Computed values

PBEsol ΔSCF on r2SCAN+rVV10 geometries gives a Hf atom (bonded to 4 F, and to 2 Co of the surface) of intact adsorbed HfF4 on bare Co(0001) (coverage 1.19 per nm²) (remark: not checked against measurements; less sure for a transition metal in a compound) a XPS chemical shift of Hf 4f7/2 vs. Hf bonded to 4 F in HfF4(g) (adsorbate-free surface work function added) of -3.65 eV.

RPBE//rev-vdW-DF2 predicts that SiH4 adsorbed on Ni/Si-terminated NiSi(111) precovered with 1.3 iPr-amd per nm² (1.54 nm² cell, iPr-amd: N,N'-diisopropylacetamidinate) (remark: the same calculation in rev-vdW-DF2 missed its lab check on clean surfaces; an adsorbed state may be short-lived; the clean surface's cell may differ in width) has a change in adsorption energy relative to the clean surface (positive = weaker binding) of 0.03 eV.

HSE06-D3(BJ) on r2SCAN+rVV10 geometries predicts that GaS 4-layer slab, AbbA/BccB/CaaC/AccA stacking (stacking listed bottom to top, anions in uppercase) (remark: not checked against measurements) has a change in electrostatic potential from the bottom vacuum to the top vacuum of -14.1 mV and an out-of-plane 2D polarization (positive upward) of -0.125 pC/m.

r2SCAN+rVV10 predicts that the band of the umbrella of CH3 bonded to Mo and Si (mixed with the antisymmetric deformation of CH3 bonded to Mo and Si; 2 modes per cell) at the reacting site before the step F* + SiMe3* → SiMe3F (earlier: SiMe3F dissociates at its bond to F) on adsorbate-free Mo(110) (simulation cell of 1.1 nm²) (remark: such values missed their lab check in r2SCAN+rVV10) has an intensity-weighted band centre (harmonic) of 1340 cm⁻¹ and a harmonic frequency with H replaced by D of 1005 cm⁻¹.

r2SCAN ΔSCF predicts that a hafnium–sulfur defect pair (Hf_Si–S_O) in quartz (SiO2) in P3_221 (charge 0, atom: Hf with 3 O at 1.92 Å and 1 S at 2.37 Å, part of the defect) (remark: such values missed their lab check, which had only other elements; the frozen core may make Hf's shifts 10 to 20% too large) has a Hf 4f BE shift referenced to the hafnium-on-silicon defect with charge 0 of -0.18 eV, an initial-state term of ΔEB(Hf 4f) (reference: Hf on the Si site, defect charge 0) of 0.15 eV and a final-state contribution to the Hf 4f core-level shift relative to Hf on the Si site in charge state 0 of -0.33 eV.

PBEsol on HSE06 geometries gives a hafnium–yttrium defect pair (Hf_La–Y_La) in A-La2O3 (charge 0, spin 1/2, about C1 symmetry, nucleus: Hf with 6 O at 2.10 to 2.16 Å, part of the defect, 3.78 Å from the atom with the most spin) a Voronoi spin population of the atom of 0.004 electrons.

r2SCAN+rVV10 on rescaled rev-vdW-DF2 geometries gives the Sc_Ni substitutional defect 3.8 Å beneath the Ni-terminated (100) surface of δ-Ni2Si (axis convention b < a < c) (remark: the same calculation in rev-vdW-DF2 missed its lab check on pure metals; the clean slab may be magnetic; a whole plane shifted sideways, so it may depend on the slab's size) a Sc-for-Ni substitutional energy E_subst (reference states: pure solid Sc, pure ferromagnetic solid Ni) of 0.94 eV.

DFT-r2SCAN gives a (111)-oriented surface of AlAs in F-43m (relaxed 1×1 slab, t = 19.7 Å, layer spacing d = 2.46 Å at the cut, as-cleaved Al/As surfaces, uppermost As on the As surface) (remark: may depend on the slab's thickness) an atomic displacement along the outward surface normal from the bulk-truncated position of -0.08 angstrom, an in-plane displacement from the bulk position of 0.00 angstrom, a partial charge from Bader analysis of -1.60 e, a minimum As-Al distance of 2.42 angstrom and an on-site magnetic moment m of 0.32 μB.